Task: estimate the r²SCAN+rVV10 + harmonic transition-state theory on rescaled r²SCAN geometries and vibrations result for Cl_i diffusion in gold (space group Fm-3m) (Cl2 atmosphere at 1 bar, treated as a dilute solid solution with no compound precipitation) (remark: not checked against measurements; the small cell strains the interstitial, raising its energy; the small cell strains the saddle, raising its energy; the barrier differs much at the rougher settings that chose the path).
Answer: log₁₀ of the permeability Φ (atoms m⁻¹ s⁻¹) at 100 °C -27.3, log₁₀ of the permeability Φ (atoms m⁻¹ s⁻¹) at 400 °C -6.9 and log₁₀ of the permeability Φ (atoms m⁻¹ s⁻¹) at 800 °C 2.7

Q: What does RPBE + harmonic transition-state theory on rescaled r²SCAN geometries and vibrations give for N_i diffusion in osmium (space group P63/mmc) (along the [001] axis of most rapid transport, exposed to NH3 and H2 at 1 bar each, treated as a dilute solid solution with no compound precipitation) (remark: the same calculation in r2SCAN missed its lab check on diffusivities; reaching this path from the most stable site may cost more)?
A: The log₁₀ of the permeability Φ (atoms m⁻¹ s⁻¹) at 100 °C is -45.4, the log₁₀ of the permeability Φ (atoms m⁻¹ s⁻¹) at 400 °C is -14.7 and the log₁₀ of the permeability Φ (atoms m⁻¹ s⁻¹) at 800 °C is -0.2.

Q: What does r²SCAN + harmonic transition-state theory give for F_i diffusion in titanium monocarbide (space group Fm-3m) (lowest-energy state has F occupying a C site with that C displaced, F2 partial pressure 1 bar, assuming dilute solution and no compound) (remark: not checked against measurements; one saddle of the network is mostly a move of host atoms, with an assumed prefactor; a lower path may have been missed; beyond the dilute limit, so only a formal value)?
A: The log₁₀ of the permeability Φ (atoms m⁻¹ s⁻¹) at 100 °C is -32.4, the log₁₀ of the permeability Φ (atoms m⁻¹ s⁻¹) at 400 °C is -9.2 and the log₁₀ of the permeability Φ (atoms m⁻¹ s⁻¹) at 800 °C is 1.6.

Q: What does r²SCAN+rVV10 + harmonic transition-state theory on rescaled r²SCAN geometries and vibrations give for He_i diffusion in titanium monosilicide (space group Pnma) (at 1 bar He, parallel to [010] (fastest direction), dilute-solution model ignoring compound formation) (remark: not checked against measurements)?
A: The log₁₀ of the permeability Φ (atoms m⁻¹ s⁻¹) at 100 °C is -42.2, the log₁₀ of the permeability Φ (atoms m⁻¹ s⁻¹) at 400 °C is -16.4 and the log₁₀ of the permeability Φ (atoms m⁻¹ s⁻¹) at 800 °C is -4.4.

Q: What does PBEsol + harmonic transition-state theory on rescaled r²SCAN geometries and vibrations give for O_i diffusion in tungsten semicarbide (space group P-31m) (fastest direction, in the (001) plane, at 1 bar O2, assuming a dilute solution and no compound formation) (remark: not checked against measurements; beyond the dilute limit, so only a formal value)?
A: The log₁₀ of the permeability Φ (atoms m⁻¹ s⁻¹) at 100 °C is 10.2.

Q: What does r²SCAN+rVV10 + harmonic transition-state theory on rescaled r²SCAN geometries and vibrations give for F migration by the interstitial mechanism in Ni2Al3 (space group P-3m1) (in the fastest direction, within the (001) plane, under 1 bar of F2, as if the solution stayed dilute and no compound formed) (remark: not checked against measurements; the barrier within one plane is at rougher settings; one saddle of the network is mostly a move of host atoms, with an assumed prefactor; one hop wasn't confirmed by a DFT saddle, so a barrier may be higher; reaching this path from the most stable site may cost more; beyond the dilute limit, so only a formal value)?
A: The log₁₀ of the permeability Φ (atoms m⁻¹ s⁻¹) at 100 °C is 38.4, the log₁₀ of the permeability Φ (atoms m⁻¹ s⁻¹) at 400 °C is 29.4 and the log₁₀ of the permeability Φ (atoms m⁻¹ s⁻¹) at 800 °C is 25.2.

Q: What does PBEsol + harmonic transition-state theory on rescaled r²SCAN geometries and vibrations give for Cl_i diffusion in niobium trialuminide (space group I4/mmm) (fastest direction, in the (001) plane, at 1 bar Cl2, assuming a dilute solution and no compound formation) (remark: not checked against measurements)?
A: The log₁₀ of the permeability Φ (atoms m⁻¹ s⁻¹) at 100 °C is -55.8, the log₁₀ of the permeability Φ (atoms m⁻¹ s⁻¹) at 400 °C is -23.0 and the log₁₀ of the permeability Φ (atoms m⁻¹ s⁻¹) at 800 °C is -7.7.

Task: estimate the RPBE + harmonic transition-state theory on rescaled r²SCAN geometries and vibrations result for Br migration by the interstitial mechanism in Ni2Si (space group Pnma) (at rest Br takes a site of Si and pushes that atom out, in the fastest direction, along [001], under 1 bar of Br2, as if the solution stayed dilute and no compound formed) (remark: not checked against measurements; the whole cell distorts with the interstitial, so it may depend much on the cell's size; the small cell strains the interstitial, raising its energy; the small cell strains the saddle, raising its energy; the whole cell distorts at a saddle, so it may depend much on the cell's size; one saddle of the network is mostly a move of host atoms, with an assumed prefactor; an unconverged hop may be higher; a lower path may have been missed).
Answer: log₁₀ of the permeability Φ (atoms m⁻¹ s⁻¹) at 100 °C -89.5, log₁₀ of the permeability Φ (atoms m⁻¹ s⁻¹) at 400 °C -41.9 and log₁₀ of the permeability Φ (atoms m⁻¹ s⁻¹) at 800 °C -19.8